{"formula": "tetragonal Si5 Tc3 U2", "sg": "P4/mnc, tetragonal", "xc": "DFT-r2SCAN", "states at the Fermi level per eV per atom of its element (U 6d)": 0.32, "states at the Fermi level per eV per atom of its element (U 5f)": 1.54, "states at the Fermi level per eV per atom of its element (Tc 4d)": 0.78, "states at the Fermi level per eV per atom of its element (Si 3p)": 0.11}
{"formula": "Hf2AuAl3", "sg": "R-3m", "xc": "DFT-r2SCAN", "unscreened plasma energy of free electrons [eV]": 3.84, "least unscreened plasma energy over polarisations [eV]": 3.72, "lowest plasmon [eV]": 17.48, "sunlight absorbed by an opaque piece [%]": 44, "daylight through a 10 nm film [%]": 22, "width of hyperbolic range [eV]": 0.00}
{"formula": "triclinic C11H10N4O3S2", "sg": "P-1, triclinic", "xc": "r²SCAN+rVV10 shifted to the HSE06 gap", "refractive index at long wavelengths": 1.83, "electronic permittivity": 3.36, "refractive index at 589 nm": 1.90, "birefringence at long wavelengths": 0.469, "birefringence at 589 nm": 0.578, "Abbe number": 14}
{"formula": "trigonal O8 Si1 Sr1 V2", "sg": "P-3, trigonal", "xc": "DFT-r2SCAN", "hole mass (in the ab plane) [m_e]": 1.7, "hole mass (along c) [m_e]": 33}
{"formula": "monoclinic Fe1 Se3 Tl1 V1", "sg": "P2_1/m, monoclinic", "xc": "DFT-r2SCAN", "distance to the next valence band of its spin [eV]": 0.02}
{"formula": "orthorhombic Ba1 Mg2 Ni1", "sg": "Cmcm, orthorhombic", "xc": "DFT-r2SCAN", "bulk modulus [GPa]": 30}
{"formula": "tetragonal Ca1 Pd4 Sn6", "sg": "I-42m, tetragonal", "xc": "DFT-r2SCAN", "remark": "elastically unstable", "elastic constant (C11) [GPa]": 84.6, "elastic constant (C12) [GPa]": 94.8, "elastic constant (C13) [GPa]": 60.8, "elastic constant (C33) [GPa]": 137, "elastic constant (C44) [GPa]": 18.1, "elastic constant (C66) [GPa]": 0.3}
{"formula": "rhombohedral Ga2 N3 Ti5", "sg": "R-3m, rhombohedral", "xc": "DFT-r2SCAN", "absorption of a small sphere in water (400 to 700 nm) [μm²/μm³]": 17, "absorption of a small sphere in water (700 to 1350 nm) [μm²/μm³]": 4.2}